First-principles data

Task: estimate the DFT (r2SCAN) result for a cubic LiCu(331) slab (Fd-3m).
Answer: γ_surf 0.87 J/m²

Q: What does DFT (r2SCAN) give for the (011) surface of Cd3UO6 (P21/c)?
A: The γ_surf is 0.96 J/m².

Task: estimate the DFT (r2SCAN) result for the (001) surface of Cu2SnSeS2 (Cmc21).
Answer: γ_surf 0.32 J/m²

Task: estimate the DFT (r2SCAN) result for a hexagonal AuScO2(10-10) slab (P63/mmc).
Answer: γ_surf 0.86 J/m²

Task: estimate the DFT (r2SCAN) result for a monoclinic Sn2O3(100) slab (P21/c).
Answer: γ_surf 0.08 J/m²

Task: estimate the DFT (r2SCAN) result for an orthorhombic Y3BiTe2(105) slab (Immm).
Answer: γ_surf 0.56 J/m²

Task: estimate the DFT (LDA) result for the (112) surface of LaPdIn2 (Cmcm).
Answer: γ_surf 1.02 J/m²

Task: estimate the DFT (PBEsol) result for a hexagonal Ta2V3Si(11-23) slab (P63/mmc).
Answer: γ_surf 3.02 J/m²